According to r²SCAN, an O atom (bonded to 1 In, 1 Ga and 2 Zn; 2.98 Å from the defect) at an O vacancy holding one H (charge -1; as H on metal; the missing O was bonded to 1 In and 2 Zn; nearest metals Zn at 1.9 Å, In at 2.2 Å, Zn at 2.4 Å, Ga at 3.0 Å and Zn at 3.5 Å) in amorphous InGaZnO4 (remark: not checked against measurements; a learned potential made the glass; metals trap two of the electrons, and in HSE06 such forms are almost never as stable as charge +1; without the cell's charged background, about 0.2 eV higher per unit of positive charge; with the core hole its sign may differ) has an initial-state O 1s binding-energy shift (relative to its element's mean in the defect-free film) of -0.16 eV and an initial-state O 1s binding-energy shift (relative to the same atom without the defect) of 0.06 eV.